Computed values

Σ13[001](320) symmetrical tilt grain boundary in body-centered cubic iron by r2SCAN meta-GGA (remark: r2SCAN probably overstates its magnetism; may depend on the cell's size) → closest Fe-Fe contact distance 2.37 Å